Computed values

[PBEsol] ZrVSb (zirconium vanadium antimonide) [I4/mmm]: cell volume per atom = 19.0 Å^3/atom
[B3LYP] CdScPS [R3m]: cell volume per atom = 26.6 Å^3/atom